Simulation summary

Task: estimate the r²SCAN+rVV10 result for the reaction O-AlCl2* + H2O → O-AlCl(OH)* + HCl (co-reactant's ligand exchange; following O-H* + AlCl3 → O-AlCl2* + HCl; the grafted Al is bonded to one O and one OH of the surface) on OH-covered a-HfO2 with 6.7 OH sites per nm² (1.19 nm² cell) (remark: one patch of a glass that a learned potential made).
Answer: Al–O interatomic distance for the new bond in the product structure 1.71 angstrom

Q: What does r²SCAN+rVV10 give for bare 2×2-reconstructed Si(111) containing adatoms and rest atoms, following iodine adsorption to 1.3 × 10¹⁴ cm⁻² (1.53 nm² cell) (remark: a rebuilt layer, which a real surface needn't reach; this method missed its lab check on level shifts)?
A: The valence band edge of the top half of the slab, referenced to the vacuum level is -4.82 eV and the E_LUMO − E_vac for the upper half of the slab is -4.54 eV.

Q: What does a collision-limit estimate on CCSD(T)//PBE0-D3(BJ) give for the gas-phase reaction [Y(OMe)3]2 → 2 Y(OMe)3 (remark: not checked against measurements)?
A: The log10 of the upper limit to the high-pressure-limit rate constant (s⁻¹) at 200 °C is -9.5, the log10 of the upper limit to the high-pressure-limit rate constant (s⁻¹) at 300 °C is -4.3 and the log10 of the upper limit to the high-pressure-limit rate constant (s⁻¹) at 400 °C is -0.7.

Q: What does r2SCAN meta-GGA give for an In atom (bonded to 4 O; to 5 O without the defect; 2.86 Å from the defect) at an O vacancy holding one H (charge +1; as H on metal; the missing O was bonded to 2 In, 1 Ga and 1 Zn; nearest metals Ga at 1.8 Å, Zn at 2.3 Å, In at 2.6 Å, In at 2.9 Å and In at 3.1 Å) in amorphous phase of In-Ga-Zn-O with 3:1:1 cation stoichiometry (remark: such values missed their lab check, which had only other elements; a learned potential made the glass)?
A: The ¹¹⁵In NMR quadrupolar coupling parameter C_Q is -344 MHz and the ηQ is 0.55.

Q: What does HSE06 ΔSCF on r²SCAN+rVV10 geometries give for a Cl atom (in Cl3Ti; bonded to Ti) of the adsorbed product of the step O-H* + TiCl4 → O-TiCl3* + HCl on La2O3(0001) (hexagonal, hydroxylated, 10.0 OH/nm²) (coverage 0.83 per nm²) (remark: not checked against measurements; one of several forms of this termination; the surface is metastable, as it has a lower form; the product may have lower forms; a little less sure, as it converged slowly)?
A: The Cl 2p3/2 binding energy minus that of Cl bonded to Ti in gaseous TiCl4 is -4.42 eV.

Q: What does RPBE//r²SCAN+rVV10 give for the reaction O-GaEt2* + H2O → O-GaEt(OH)* + C2H6 (co-reactant's ligand exchange; following O-H* + GaEt3 → O-GaEt2* + C2H6; the grafted Ga is bonded to one O and one OH of the surface) on hydroxylated wurtzite ZnO(0001), with 5.6 bridging OH per nm² (1.08 nm² cell) (remark: r2SCAN+rVV10 missed its lab check on barriers; a higher saddle may lie on the way; the barrier may be largely the molecule's release from another site; the polar slab has an unscreened field; the saddle covers only a later part of the step; the saddle covers only part of the step)?
A: The energy barrier of the reverse surface reaction, from adsorbed products is 1.66 eV.

Task: estimate the r²SCAN+rVV10 result for HfCp2Me2 adsorbed on bare Ru(0001) (coverage 0.99 per nm², intact) (remark: partly dissociated, with a bond stretched by over 18%).
Answer: net charge of the adsorbed species by Bader partitioning -0.25 e and ΔWF on adsorption -1.90 eV

Task: estimate the r²SCAN+rVV10 result for Bi_2 cluster adsorbed on Pt(111) (lowest form found, unreacted with the surface) (remark: this method missed its lab check; the program warned about an electronic state).
Answer: island binding energy per atom with respect to well-separated adatoms (> 0 if bound) -0.22 eV, adatom detachment energy (one atom, final state an isolated adatom) -0.44 eV and per-atom atomization energy of the supported cluster, to free atoms and the bare surface 4.39 eV